When an isolated slab with 5 metal-atom layers built from bulk P21/c ZrO2 in the (111) orientation (2 H2O adsorbed on each surface per 49 Å² cell) is calculated with r2SCAN+rVV10 (remark: not checked against measurements), the average bond length d_avg of surface O coordinated to 2 metal atoms is 2.08 Å, the average Bader charge of 2-fold coordinated surface O is -1.32 e, the average bond length d_avg of surface O coordinated to 3 metal atoms is 2.14 Å, the average Bader charge of 3-fold coordinated surface O is -1.32 e, the average bond length d_avg of surface O coordinated to 4 metal atoms is 2.21 Å and the average Bader charge of 4-fold coordinated surface O is -1.36 e.
When an isolated slab with 5 metal-atom layers built from bulk P21/c Hf0.5Zr0.5O2 in the (111) orientation (cations ordered in alternating Hf and Zr planes, 2 H2O per surface, in-plane cell area 49 Å²) is calculated with r2SCAN+rVV10 (remark: not checked against measurements; sensitive to the arrangement of H), the mean d(M–O_2c) on the lower-E_vac face is 2.07 Å, the average Bader charge of O bonded to 2 cations at the surface with the lower vacuum level is -1.32 e, the mean d(M–O_3c) on the lower-E_vac face is 2.13 Å, the average Bader charge of O bonded to 3 cations at the surface with the lower vacuum level is -1.32 e, the mean d(M–O_4c) on the lower-E_vac face is 2.20 Å and the average Bader charge of O bonded to 4 cations at the surface with the lower vacuum level is -1.35 e.